Computed values

[r2SCAN molecular dynamics] rearranged form of bare monoclinic HfO2(001), recoil ejection of Hf from the surface, 15.09 eV primary knock-on atom Hf, 0.92 Å deeper than the outermost atom, 5 Hf–O bonds to the slab, directed along the normal toward vacuum, 1.06 nm² cell, 0 K, one simulation (remark: may be off, as the trajectory didn't conserve energy well): restoring force on Hf at 136.87 fs = 0.98 eV/Å, restoring force on Hf at 174.1 fs = -0.39 eV/Å, restoring force on Hf at 217.67 fs = -0.98 eV/Å